First-principles data

Compound	Symmetry	Theory	Remark	Theoretical energy band gap [eV]
InMo3S3	P6_3/m	DFT-r2SCAN	-	0.00
Li6Ho(BO3)3	P2_1/c	DFT-HSE06	4f levels left out	6.59
MgZr6O12	R-3	DFT-HSE06	-	0.00
YAgSeS	Cmm2	DFT-HSE06	-	1.84